Computed values

When monoclinic TaNb2VS10 (Pm) is calculated with DFT-LDA (remark: doubtful: it includes the strain energy of another functional's geometry), the Nb3VS10–Ta3VS10 mixing energy (Pm endmembers as reference) is 0.316 meV atom⁻¹.